Calculated properties

Calculations on NiAlSb (space group F-43m) with SG4 yield an elastic stiffness c44 of 49.54 GPa, a Poisson's ratio from the Hill-averaged bulk and shear moduli of 0.319, a vL (polycrystal) of 5.178 km s⁻¹, a polycrystalline shear wave velocity of 2.672 km s⁻¹ and a θD from the mean sound velocity of 345.9 K. Calculations on CaMg2As2O8 (space group P-3) with MACE-MPA-0 (machine-learned potential) yield an elastic stiffness c44 of 19.50 GPa, a Poisson's ratio from the Hill-averaged bulk and shear moduli of 0.337, a vL (polycrystal) of 5.848 km s⁻¹, a polycrystalline shear wave velocity of 2.897 km s⁻¹ and a θD from the mean sound velocity of 390.3 K. Calculations on Al4BiAsSb2 (space group R3m) with PBEsol yield an elastic stiffness c44 of 25.21 GPa, a Poisson's ratio from the Hill-averaged bulk and shear moduli of 0.277, a vL (polycrystal) of 4.412 km s⁻¹, a polycrystalline shear wave velocity of 2.450 km s⁻¹ and a θD from the mean sound velocity of 266.9 K. With PET-OMAD-S+D3(BJ) (machine-learned potential), we obtain for ScSI (space group R-3m) an elastic stiffness c44 of 15.96 GPa and a Poisson's ratio from the Hill-averaged bulk and shear moduli of 0.335. Calculations on Y2In2GaN5 (space group R-3m) with PET-OMAD-S (machine-learned potential) yield an elastic stiffness c44 of 62.05 GPa, a Poisson's ratio from the Hill-averaged bulk and shear moduli of 0.351, a vL (polycrystal) of 5.773 km s⁻¹, a polycrystalline shear wave velocity of 2.763 km s⁻¹ and a θD from the mean sound velocity of 397.8 K. Calculations on CdMg4S2Se3 (space group R3m) with MACE-MPA-0+D3(BJ) (machine-learned potential) yield an elastic stiffness c44 of 13.57 GPa, a Poisson's ratio from the Hill-averaged bulk and shear moduli of 0.364, a vL (polycrystal) of 4.699 km s⁻¹, a polycrystalline shear wave velocity of 2.172 km s⁻¹ and a θD from the mean sound velocity of 248.4 K. Calculations on CaLaAuCu (space group F-43m) with PBEsol yield an elastic stiffness c44 of 26.39 GPa, a ħω_p (directional average) of 4.483 eV, a mean ρ0 × λ over crystal directions of 12.52 10⁻¹⁶ Ω m², a Poisson's ratio from the Hill-averaged bulk and shear moduli of 0.328, a vL (polycrystal) of 3.484 km s⁻¹ and a polycrystalline shear wave velocity of 1.761 km s⁻¹. With PET-MAD-S 1.6 (machine-learned potential), we obtain for Mg4ZnO5 (space group I4/m) an elastic stiffness c44 of 143.1 GPa, a Poisson's ratio from the Hill-averaged bulk and shear moduli of 0.201, a vL (polycrystal) of 8.679 km s⁻¹, a polycrystalline shear wave velocity of 5.311 km s⁻¹ and a θD from the mean sound velocity of 828.6 K. Calculations on ZrSc3Mo6Cr2 (space group R3m) with MACE-MPA-0 (machine-learned potential) yield an elastic stiffness c44 of 51.03 GPa, a Poisson's ratio from the Hill-averaged bulk and shear moduli of 0.321, a vL (polycrystal) of 5.574 km s⁻¹, a polycrystalline shear wave velocity of 2.865 km s⁻¹ and a θD from the mean sound velocity of 368.6 K. With PET-MAD-S 1.6 (machine-learned potential), we obtain for CsY2TlSe4 (space group P-6m2) an elastic stiffness c44 of 21.36 GPa, a Poisson's ratio from the Hill-averaged bulk and shear moduli of 0.246, a vL (polycrystal) of 3.500 km s⁻¹, a polycrystalline shear wave velocity of 2.032 km s⁻¹ and a θD from the mean sound velocity of 214.0 K. With PET-OMat-S (machine-learned potential), we obtain for Cd2Be2SeTe3 (space group P3m1) an elastic stiffness c44 of 17.98 GPa, a Poisson's ratio from the Hill-averaged bulk and shear moduli of 0.328, a vL (polycrystal) of 3.555 km s⁻¹, a polycrystalline shear wave velocity of 1.800 km s⁻¹ and a θD from the mean sound velocity of 198.5 K. Calculations on Li4BaN2 (space group I41/amd) with PET-OMAD-S (machine-learned potential) yield an elastic stiffness c44 of 13.88 GPa, a Poisson's ratio from the Hill-averaged bulk and shear moduli of 0.305, a vL (polycrystal) of 5.120 km s⁻¹, a polycrystalline shear wave velocity of 2.714 km s⁻¹ and a θD from the mean sound velocity of 369.4 K. With MACE-MPA-0 (machine-learned potential), we obtain for SrRhSn (space group P4/nmm) an elastic stiffness c44 of 21.67 GPa, a Poisson's ratio from the Hill-averaged bulk and shear moduli of 0.273, a vL (polycrystal) of 3.256 km s⁻¹, a polycrystalline shear wave velocity of 1.818 km s⁻¹ and a θD from the mean sound velocity of 200.0 K. With MACE-MPA-0 (machine-learned potential), we obtain for Ca2MgSnN (space group P4/mmm) an elastic stiffness c44 of 53.01 GPa, a Poisson's ratio from the Hill-averaged bulk and shear moduli of 0.221, a vL (polycrystal) of 5.135 km s⁻¹, a polycrystalline shear wave velocity of 3.074 km s⁻¹ and a θD from the mean sound velocity of 363.6 K. Calculations on ZrFeNiSi2 (space group I-4m2) with MACE-MPA-0 (machine-learned potential) yield an elastic stiffness c44 of 103.9 GPa, a Poisson's ratio from the Hill-averaged bulk and shear moduli of 0.275, a vL (polycrystal) of 6.709 km s⁻¹, a polycrystalline shear wave velocity of 3.739 km s⁻¹ and a θD from the mean sound velocity of 516.5 K. Calculations on Ir3PtAl4 (space group P4/mmm) with PET-OMAD-S (machine-learned potential) yield an elastic stiffness c44 of 109.5 GPa, a Poisson's ratio from the Hill-averaged bulk and shear moduli of 0.332, a vL (polycrystal) of 4.875 km s⁻¹, a polycrystalline shear wave velocity of 2.445 km s⁻¹ and a θD from the mean sound velocity of 341.6 K.